Calculated properties

HSEsol predicts that Ba$_{2}$Mg$_{4}$Au$_{2}$ZnCd (space group P4mm) has a theoretical E$_{g}$ of 0.0 eV.

Measurements on unstrained NbAl3 (tI8 (Al3Ti type), I4/mmm) find a band gap of 0 eV (a metal, no gap). HISS gives D022 niobium trialuminide (biaxial ε$_{∥}$ = -2%, (110) plane) a theoretical E$_{g}$ of 0.0 eV.

HSEsol gives Sn$_{3}$S$_{2}$Se$_{4}$ (space group P3m1) a theoretical E$_{g}$ of 1.3 eV.

r2SCAN+rVV10 predicts that C6H5N3OS (space group P21) (at 6 GPa) has a theoretical E$_{g}$ of 2.2 eV.

evGW@r2SCAN predicts that Al$_{5}$InP$_{2}$As$_{4}$ (space group P3m1) (+2% axial strain along [1$\bar{1}$00] at fixed cross-section) has a theoretical E$_{g}$ of 1.4 eV.

Experimentally, NiWO4 (P2/c) has a band gap of 2.97 eV (wolframite). r2SCAN predicts that monoclinic nickel tungsten oxide has a theoretical E$_{g}$ of 1.7 eV.

PBEsol gives Ir$_{6}$CoNi (space group C2/m) (spiral magnetic structure, 120° turn angle) a theoretical E$_{g}$ of 0.0 eV.

HSE06+D3 predicts that C$_{6}$H$_{18}$N$_{8}$O$_{6}$S$_{2}$ (space group P$\bar{1}$) ((001)-plane biaxial strain: -3.6%, cell clamped out of plane) has a theoretical E$_{g}$ of 4.2 eV.

HSE06 gives double perovskite LiLa$_{2}$RuO$_{6}$ (biaxial ε$_{∥}$ = -1.2%, (001) plane) a theoretical E$_{g}$ of 2.3 eV.

HSE06 gives Cr$_{3}$Mo$_{5}$ (space group Im$\bar{3}$m) a theoretical E$_{g}$ of 0.0 eV.

HSE06+D3 predicts that C14H18Ag2Cl4N2 (space group C2/m) has a theoretical E$_{g}$ of 1.6 eV.

LDA gives SrZrN2 (space group I-42d) a theoretical E$_{g}$ of 2.1 eV.